Task: estimate the Boltzmann transport at a constant relaxation time (r2SCAN's bands fitted to HSE06's, with spin-orbit coupling) result for Y2SiCl2 [P-3m1] (temperature: 300, bands: hse06, doping: 20).
Answer: Seebeck coefficient with 10²⁰ holes per cm³ at 300 K from the bands alone 205 μV/K, conductivity mass with 10²⁰ holes per cm³ at 300 K 1.03 mₑ, complexity factor with 10²⁰ holes per cm³ at 300 K 3.1, peak power factor with holes at 300 K for 10 fs 12.3 μW/(cm K²), peak power factor with holes at 300 K for 10 fs along the best axis 18.5 μW/(cm K²) and ratio of the best axis's peak power factor with holes at 300 K to the worst axis's at that doping 202.5